AgCNTe [Cm] / DFT-PBEsol (remark: doubtful: it relaxed to a cell whose proportions differ from the given one's by over 8%) / highest zone-centre vibration of the computed cell: 2155 cm⁻¹
Ba3Sr2N2S2 [Cm] / DFT-r2SCAN / highest zone-centre vibration of the computed cell: 350.1 cm⁻¹ / energy of mixing from Sr5N2S2 and Ba5N2S2 in the C2/m structure: 16.35 meV/atom
Cs2PbBr2ClI [I4mm] / PET-OMAD-S (machine-learned potential) / highest zone-centre vibration of the computed cell: 177.4 cm⁻¹
MgAlGaO4 [Cmc2_1] / DFT-HSE06 / highest zone-centre vibration of the computed cell: 782.1 cm⁻¹ / energy of mixing from MgAl2O4 and MgGa2O4 in the Cmcm structure: 6.121 meV/atom
CsBaCl3 [P4/mbm] / DFT-r2SCAN / highest zone-centre vibration of the computed cell: 219.0 cm⁻¹
CuHg3Al8 [Pm-3m] / DFT-r2SCAN / highest zone-centre vibration of the computed cell: 339.6 cm⁻¹
Zr3TiS8 [P1] / DFT-PBEsol / highest zone-centre vibration of the computed cell: 399.2 cm⁻¹ / energy of mixing from TiS2 and ZrS2 in the P21/c structure: 12.21 meV/atom
Sc2SeO [R-3m] / SevenNet-l3i5 (machine-learned potential) / highest zone-centre vibration of the computed cell: 492.1 cm⁻¹
Hf2Zr4Ni3Ru3 [I4/mmm] / SevenNet-l3i5 (machine-learned potential) / highest zone-centre vibration of the computed cell: 195.9 cm⁻¹
SiGeO4 [I-4] / DFT-PBEsol / highest zone-centre vibration of the computed cell: 1072 cm⁻¹ / energy of mixing from SiO2 and GeO2 in the I-42d structure: 12.08 meV/atom
Cs2Sb2SSe3 [P1] / DFT-PBEsol / highest zone-centre vibration of the computed cell: 318.1 cm⁻¹
Ni3PtAl8 [Pm-3m] / DFT-r2SCAN (remark: doubtful) / highest zone-centre vibration of the computed cell: 369.9 cm⁻¹
Al2Te3Se2 [Cm] / DFT-r2SCAN / highest zone-centre vibration of the computed cell: 378.0 cm⁻¹ / energy of mixing from Al2Se5 and Al2Te5 in the I4/m structure: 73.79 meV/atom
CsRb2Ir3S6 [Cm] / DFT-r2SCAN / highest zone-centre vibration of the computed cell: 364.4 cm⁻¹ / energy of mixing from CsIrS2 and RbIrS2 in the R3m structure: 3.735 meV/atom
Cs2KRbTe2 [P-4m2] / DFT-r2SCAN / highest zone-centre vibration of the computed cell: 91.06 cm⁻¹ / energy of mixing from CsRbTe and CsKTe in the F-43m structure: 0.434 meV/atom
InGaO3 [Cmc2_1] / rVV10 / highest zone-centre vibration of the computed cell: 667.7 cm⁻¹
SrSnO3 [Cmcm] / DFT-PBEsol / highest zone-centre vibration of the computed cell: 654.2 cm⁻¹
MgCdS2 [Pc] / DFT-r2SCAN / highest zone-centre vibration of the computed cell: 367.9 cm⁻¹
Ga3AlAsSb2P [Pm] / DFT (LDA) / highest zone-centre vibration of the computed cell: 411.4 cm⁻¹ / energy of mixing from Ga3AlAsSb3 and Ga3AlAsP3 in the Pmm2 structure: 16.39 meV/atom
TiCrSn2O8 [Immm] / DFT-HSE06 / highest zone-centre vibration of the computed cell: 813.5 cm⁻¹ / largest spin moment on one atom: 1.831 μB
Li3As (lithium arsenide) [Fm-3m] / DFT-PBEsol / highest zone-centre vibration of the computed cell: 384.1 cm⁻¹
Pb4SeS2Te [Cmmm] / DFT-HSE06 / highest zone-centre vibration of the computed cell: 193.5 cm⁻¹
FeCoNiZnN [Pmmm] / PET-OMat-S (machine-learned potential) / highest zone-centre vibration of the computed cell: 679.4 cm⁻¹
Au2CuVTe4 [P-42m] / DFT-HSE06 / highest zone-centre vibration of the computed cell: 276.4 cm⁻¹
AlTe (aluminum monotelluride) [C2/m] / PET-MAD-S 1.6+D3(BJ) (machine-learned potential) / highest zone-centre vibration of the computed cell: 438.1 cm⁻¹
AlGaCO [Pmm2] / HISS / highest zone-centre vibration of the computed cell: 856.4 cm⁻¹ / energy of mixing from Al2CO and Ga2CO in the P-4m2 structure: -11.25 meV/atom
KNaIn2I2Br2 [P2/m] / DFT-HSE06 / highest zone-centre vibration of the computed cell: 139.8 cm⁻¹
RbNbO3 (rubidium niobate) [P4mm] / DFT-PBEsol / highest zone-centre vibration of the computed cell: 886.7 cm⁻¹
ZnSb2S [R3m] / PET-MAD-S 1.6+D3(BJ) (machine-learned potential) / highest zone-centre vibration of the computed cell: 340.6 cm⁻¹
Ti3GaB [Pm-3m] / PET-MAD-S 1.6 (machine-learned potential) / highest zone-centre vibration of the computed cell: 686.8 cm⁻¹
Sc2Te2S [C2/c] / DFT-r2SCAN / highest zone-centre vibration of the computed cell: 296.2 cm⁻¹ / energy of mixing from Sc2S3 and Sc2Te3 in the C2/c structure: 66.17 meV/atom
InB3AsPSb2 [P1] / DFT-r2SCAN / highest zone-centre vibration of the computed cell: 643.5 cm⁻¹ / energy of mixing from InB3P2Sb2 and InB3As2Sb2 in the C2 structure: 0.725 meV/atom